a-InGaZnO4 (low density, 4.75 g/cc), Zn atom (bonded to 4 O; 3.27 Å from the defect) at an O vacancy (charge +2; the missing O was bonded to 1 In and 2 Ga; nearest metals In at 2.5 Å, Ga at 2.6 Å, Ga at 2.8 Å, Zn at 3.3 Å and Zn at 3.3 Å) by LAK on r2SCAN geometries (remark: such values missed their lab check; a learned potential made the glass) → QCC C_Q for Zn-67 25.1 MHz